## 15R-zinc sulphide
Stillinger-Weber (force field) results
ΔE relative to P3m1: 0.00 meV per atom

## SiSn (F-43m)
DFT-PBEsol results
ΔE relative to P3m1: 1.92 meV per atom